First-principles data

vdW-DF3-opt1 gives Au$_2$GeBi$_2$ (P-1) (remark: doubtful: it includes the strain energy of another functional's geometry) an enthalpy of formation of 0.0 eV atom⁻¹.

GGA-PBEsol gives a neutral Mg-on-Zn antisite in MgIrZn (C2/m) (36-atom cell, from the pure elements) a formation energy of 0.5 eV.

HSE12s gives AlTaZrC(10-10) (P6$_3$mc) (t$_{film}$ = 5.5 Å) (remark: doubtful: it includes the strain energy of another functional's geometry) a surface formation energy of 2.6 J/m^2.

r²SCAN gives the point defect Se$_\text{S}$ in HgGe$_2$S$_2$ (R-3m) (site fraction 1/14) a ΔE$_{sub}$ of 0.1 eV.

HSE06+D3(BJ) gives the neutral point defect Va$_\text{Te}$ (site 4 of 4) in NbHf$_2$Se$_2$Te$_4$ (P3m1) (calculated in a cell of 36 atoms) a DOS within ~0.4 eV of E$_F$ of 0.344 states/eV per atom.

GGA-PBEsol predicts that Ni$_5$CoPtFe$_2$ (Cm) has a volume of 11 Å³ per atom.

GGA-PBEsol gives N substituting for B in Mg2Sc2Ir4B (I4/mmm) (1 in 4) a DOS within ~0.4 eV of E$_F$ of 0.280 states/eV per atom.

r2SCAN+rVV10 gives Ge substituting for Pt in PtTe (R-3m) (1 in 14) a ΔE$_{sub}$ of 1.2 eV.

LDA gives NiThSi (I4$_1$md) a DOS within ~0.2 eV of E$_F$ of 0.917 states/eV per atom.

r²SCAN gives ordered Hf$_{0.25}$Zr$_{0.75}$MoSi (Pm) an enthalpy of formation of -0.8 eV atom⁻¹.

MS1 gives a neutral Cd vacancy (next to 1 Se and 3 Te) in Cd5SSeTe3 (Cm) (30-atom cell, from the pure elements) (remark: doubtful: it includes the strain energy of another functional's geometry) a formation energy of 2.6 eV.

GGA-PBEsol gives Ni$_3$Co$_3$Mn$_2$ (P4mm) (remark: doubtful) a DOS within ~0.4 eV of E$_F$ of 1.257 states/eV per atom, a spin polarisation in the vicinity of the Fermi level of 47.48 % and a largest atomic spin magnetic moment of 2.840 μ_B.

r²SCAN gives Ga substituting for In in Ti2InN (R-3m) (1 in 7) a DOS within ~0.4 eV of E$_F$ of 0.531 states/eV per atom.

GGA-PBEsol predicts that ordered Mg$_{1.5}$Zn$_{0.5}$BiSbN$_4$ (P1) has a volume of 15 Å³ per atom.

vdW-DF-C09 gives the point defect Se$_\text{Te}$ (site 1 of 3) in magnesium telluride (MgTe) (R3m) (site fraction 1/21) (remark: doubtful: it includes the strain energy of another functional's geometry) a ΔE$_{sub}$ of -0.8 eV.

GGA-PBEsol predicts that VB$_3$ (R-3m) has a DOS within ~0.2 eV of E$_F$ of 0.163 states/eV per atom, a modulus of rigidity (Hill average) of 231.8 GPa, an isotropic Young's modulus in the Voigt–Reuss–Hill (VRH) scheme of 544.9 GPa, an elastic tensor component C$_{11}$ of 585.8 GPa, an elastic tensor component C$_{12}$ of 96.99 GPa and an elastic tensor component C$_{13}$ of 119.2 GPa.

r²SCAN gives the point defect Hf$_\text{Zr}$ (next to 6 Te) in a sheet of ordered ZrSe$_{0.5}$Te$_{1.5}$ (site fraction 1/12) a length of lattice vector a of 7.921 angstrom, a vertical height h between the lowest and highest atoms of 3.603 angstrom, an average distance from the dopant site to its 6 nearest neighbors of 2.886 angstrom and a relative variation of the area per atom of 0.003 %.

r²SCAN gives a (100)-oriented film of Fe$_4$YGe$_2$ (t ≈ 7 Å, outermost Ge atoms replaced with Pb) a net spin moment of 1.3 μB/atom.

GGA-PBEsol predicts that the point defect Te$_\text{P}$ in Ir$_8$BaP$_4$ (P-1) (site fraction 1/8) has a ΔE$_{sub}$ of 2.5 eV.

r²SCAN predicts that In$_2$Au$_4$Sb(10-11) (R-3m) (t$_{film}$ = 6.2 Å) has a calculated energy band gap of 0.0 eV.

HSE06 predicts that the neutral point defect N$_\text{i}$ in CoMg (Fd-3m) (in the magnesium-rich limit, using a cell of 24 atoms) (remark: doubtful: it includes the strain energy of another functional's geometry) has a formation energy of -0.8 eV.

GGA-PBEsol gives Ni$_6$CoSb (P4/mmm) a DOS within ~0.4 eV of E$_F$ of 1.168 states/eV per atom, a spin polarisation in the vicinity of the Fermi level of -56.09 % and a largest atomic spin magnetic moment of 1.883 μ_B.

r²SCAN gives the point defect Cd$_\text{Ti}$ in Pd$_3$Ti$_2$ (C2/m) (site fraction 1/12) a length of lattice vector a of 4.640 angstrom, a b of 14.43 angstrom, a lattice constant c of 4.641 angstrom, an average distance from the dopant site to its 12 nearest neighbors of 2.939 angstrom and a ΔV$_{atom}$/V$_{atom}$ of 0.831 %.

MACE-MPA-0 (machine-learned potential) predicts that the (11-20) surface plane of lanthanum platinum bismuthide (LaPtBi) (P6$_3$mc) (t$_{film}$ = 9.4 Å) has a surface formation energy of 0.7 J/m^2.

r²SCAN predicts that the point defect Bi$_\text{Sb}$ in Zr$_5$Sb$_3$As (P6$_3$/mcm) (site fraction 1/12) has a DOS within ~0.4 eV of E$_F$ of 0.533 states/eV per atom.

MEAM (force field) gives VCo(10-10) (P6$_3$/mmc) (t$_{film}$ = 12.2 Å) a surface formation energy of 2.4 J/m^2.

r2SCAN-L predicts that Al$_2$S$_2$Se (I4$_1$md) has a volume of 24 Å³ per atom.

HSE06 gives Ba2HgO2Br2 (C2/m) a length of lattice vector a of 12.19 angstrom, a b of 4.296 angstrom and a lattice constant c of 8.414 angstrom.

v2-sregTM gives TiPSe (Immm) a DOS within ~0.2 eV of E$_F$ of 0.175 states/eV per atom.

HSE03 gives the (11-20) surface of Ru5Ni2 (R-3m) (6.6 Å film) (remark: doubtful: it includes the strain energy of another functional's geometry) a surface formation energy of 2.7 J/m^2.

r2SCAN+rVV10 gives CoSrGe$_2$O$_6$(001) (C2/c) (t$_{film}$ = 10.5 Å) (remark: doubtful: it includes the strain energy of another functional's geometry) a surface formation energy of 1.2 J/m^2.

r²SCAN predicts that ordered Mg$_{0.25}$Cd$_{0.5}$Zn$_{0.25}$Te$_{0.5}$S$_{0.5}$ (Cmm2) has a calculated energy band gap of 1.3 eV.